Computed values

## Ca₄Hf₃ZrS₁₂ [Pm]
MACE-MPA-0 (machine-learned potential) results
shear modulus (VRH average): 26.39 GPa
VRH Young's modulus: 68.04 GPa
maximum zone-centre vibrational frequency of the computational cell: 338.5 cm^-1
enthalpy of mixing ΔH_mix from the Pnma end members CaZrS₃ and CaHfS₃: 0.180 meV per atom
ν_H: 0.289
speed of sound (longitudinal, polycrystalline): 4.463 km s⁻¹

## ZnSc₂N₂F₂ [F4̄3m]
SevenNet-0 (machine-learned potential) results
shear modulus (VRH average): 26.13 GPa
VRH Young's modulus: 72.49 GPa
C11: 135.3 GPa
C12: 93.17 GPa
C44: 30.18 GPa
maximum zone-centre vibrational frequency of the computational cell: 692.3 cm^-1